Calculated properties

Compound, Case, Theory, Remark, Isotropic ¹¹⁵In hyperfine coupling a [MHz], Axial ¹¹⁵In hyperfine coupling b (A∥ = a + 2b) [MHz]
cubic indium(III) oxide, "molybdenum dopant on an indium site (Mo_{In}), charge +2, spin 1/2, on the In site with 6 O at a mean 2.19 Å, about C2 symmetry, nucleus: In with 6 O at 2.14 to 2.42 Å, 3.43 Å from the atom with the most spin, mean of 2 alike", PBEsol on HSE06 geometries, the isotropic part lacks core polarization, 88.2, 0.78